Computed values

Within DFT (r2SCAN), GaScLa2O6 (P2_1/c) (absolute temperature 600 K) is found to have a lattice thermal conductivity (a) of 2.8 W/(m K), a lattice thermal conductivity (b) of 2.3 W/(m K) and a lattice thermal conductivity (c) of 2.7 W/(m K).